Calculated properties

With r2SCAN, we obtain for orthorhombic O10PSb5 (space group P212121) an electron effective mass of 2.60 m₀.
With r2SCAN+rVV10, we obtain for monoclinic La3NTe3 (space group C2/m) an electron effective mass of 0.74 m₀.